Computed values

Formula	System	Theory	Remark	Result
Zn/Cu(111) (single adatom, B step, triangular microfacet)	-	transition-state theory on PBEsol with r²SCAN+rVV10's prefactor	the same calculation in r2SCAN+rVV10 missed its lab check on barriers; only a scale, as the barrier is under 3 kT	rate per path of hopping on the terrace (25 °C) 2e+11 s⁻¹; rate per path of hopping on the terrace (100 °C) 3.1e+11 s⁻¹; rate per path of hopping on the terrace (250 °C) 4.9e+11 s⁻¹; rate per path of hopping on the terrace (400 °C) 6.4e+11 s⁻¹
protolysis of Al(CH$_{3}$CH(CH$_{3}$)O)(CH$_{3}$)Cl by HCl in the gas phase, giving Al(CH$_{3}$CH(CH$_{3}$)O)Cl$_{2}$ and CH$_{4}$	-	transition-state theory with Eckart tunneling on r²SCAN-D4//ωB97X-D3(BJ)	the same calculation in ωB97M-V missed its lab check on rates	log10 of the rate constant in cm³ molecule⁻¹ s⁻¹ (100 °C, high-pressure limit) -13.7; log10 of the rate constant in cm³ molecule⁻¹ s⁻¹ (200 °C, high-pressure limit) -13.6; log10 of the rate constant in cm³ molecule⁻¹ s⁻¹ (300 °C, high-pressure limit) -13.5; log10 of the rate constant in cm³ molecule⁻¹ s⁻¹ (400 °C, high-pressure limit) -13.5
4H-silicon carbide	Cl on the C site ($\mathrm{Cl_{C}}$), 4H polytype, hexagonal (h) C site, neutral, 1 unpaired electron, averaged over directions	PBEsol (partly with r²SCAN force constants) + T-matrix and Boltzmann transport	the same calculation in r2SCAN missed its lab check; leaves out scattering by the defect's spin or reorientation; from a small supercell, whose images affect the defect strongly	threshold defect concentration (lowering the lattice thermal conductivity at 300 K by 10%) 3.6e+18 cm⁻³; threshold defect concentration (lowering the lattice thermal conductivity at 300 K by 50%) 6.8e+19 cm⁻³
Be-doped 3C-SiC (F-43m) with 3.12% of the C sites substituted (1.5×10²¹ cm⁻³)	periodic array of neutral dopants, at the undoped r2SCAN lattice, site symmetry -42m, no spin-orbit coupling	r2SCAN	not checked against measurements; another form is close in energy, and other methods may prefer it; the valence band edge is ill-defined	shift on doping of the lowest level into which the valence band edge splits (majority spin) -0.314 eV; spectral weight of the lowest level into which the valence band edge splits (majority spin) 61 %; shift on doping of the second-lowest level into which the valence band edge splits (majority spin) 0.743 eV; spectral weight of the second-lowest level into which the valence band edge splits (majority spin) 25 %; shift on doping of the third-lowest level into which the valence band edge splits (majority spin) 0.787 eV; spectral weight of the third-lowest level into which the valence band edge splits (majority spin) 12 %